DFT results

## initially bare diamond(100), with symmetric dimers (2×1), then modified (added F: 2.0 per nm²), recoil ejection of F from the surface, topmost F, bonded to 1 surface C atom, initial velocity along the outward normal, 1.01 nm² supercell, T = 0 K
r2SCAN molecular dynamics results
remark: not checked against measurements
outward kinetic energy left to the F once it has escaped (estimated after a recoil of 5.804 eV): 0.26 eV
outward kinetic energy left to the F once it has escaped (estimated after a recoil of 7.356 eV): 1.92 eV

## reconstructed clean monoclinic HfO$_{2}$(001) in which each replaced O then gave way to 2 F, at 5.7 per nm², recoil ejection of F from the surface, topmost F, bonded to 1 surface Hf atom, initial velocity along the outward normal, 1.06 nm² supercell, T = 0 K
r2SCAN molecular dynamics results
remark: not checked against measurements
outward kinetic energy left to the F once it has escaped (estimated after a recoil of 8.458 eV): 0.60 eV
outward kinetic energy left to the F once it has escaped (estimated after a recoil of 10.51 eV): 2.60 eV